Within HSE06, a hexagonal diamond silicon(11-20) slab (5.7 Å film, hydrogen-capped) is found to have a conduction band minimum below the vacuum level of 2.74 eV. A two-dimensional crystal of Hf3S5Se in No. 146 (3 layers) was studied in HSE06@PBE, where its conduction band minimum below the vacuum level equals 4.75 eV. Within PBEsol, a two-dimensional crystal of nickel(II) bromide (NiBr2) is found to have a conduction band minimum below the vacuum level of 5.13 eV. Within PBE, the (100) surface plane of scandium phosphate (ScPO4) in No. 82 (5.7 Å film) is found to have a conduction band minimum below the vacuum level of 2.99 eV.